crystal; symmetry; system; functional; remark; result
Ag; -; (111)-cut slab, about 10 Å thick, with Al for the outermost Ag; PBEsol; -; work function 4.34 eV
Fe2CoPd(110) surface; P4/mmm; 7.8 Å film; LDA; doubtful: it includes the strain energy of another functional's geometry; surface energy 2.56 J/m²
TiC; -; (001) film, about 13 Å thick, with Nb for the outermost Ti; PBEsol; -; "mean distance to the nearest neighbour 2.084 Å; height between the outermost atoms 10.92 Å; distance from a replaced site to the nearest atom of the rest of the film 2.037 Å"
Sn2SSe; R-3m; (11-20) surface, 4.2 Å film; PBE; -; electron affinity 3.55 eV
LaYB4C4; P4/m; neutral Y vacancy, 40-atom cell, from the pure elements; PET-OMAD-S (machine-learned potential); -; formation energy 3.77 eV
ordered Ge0.5Si0.5O2(100) surface; Pmn21; 4.1 Å film; PBEsol; -; calculated band gap 0.53 eV
HgSiCSe; -; neutral Se_Si in a sheet, under +1.5% of biaxial strain in its plane, 36-atom cell; PBE; -; "height between the outermost atoms 3.541 Å; mean outward shift of the defect site's first shell of neighbours 0.093 Å; largest shift of a host atom 0.576 Å"
AgP2SbSe6; C2; isolated sheet, 2 layers; r²SCAN+D3(BJ); -; electron affinity 4.08 eV
MoSi2C3; P3m1; -; SevenNet-0 (machine-learned potential); -; elastic constant C44 47.44 GPa
GaSb; -; (110)-cut slab, about 13 Å thick; rSCAN; -; calculated smallest direct gap 0.815 eV
zinc-blende CdTe; F-43m; (110) surface, 9.1 Å film; LDA; -; "mean distance to the nearest neighbour 2.741 Å; distance between the film's outermost nuclei 7.309 Å; shortest distance between two atoms 2.734 Å"
HfZr3Si4C8; Cm; -; PET-MAD-S 1.6 (machine-learned potential); -; formation energy -0.17 eV per atom